PBEsol on HSE06 geometries predicts that the model's 7 C atoms bonded to three Si and one H in the 4H-SiC in a stack of SiO2/4H-SiC (polar faces, model 3) (remark: atoms' shifts narrowly missed their lab check; one small model of the interface) has a mean initial-state C 1s binding-energy shift (relative to the mean line inside the 4H-SiC) of -0.15 eV, a lowest initial-state C 1s binding-energy shift (relative to the mean line inside the 4H-SiC) of -0.41 eV and a highest initial-state C 1s binding-energy shift (relative to the mean line inside the 4H-SiC) of 0.17 eV.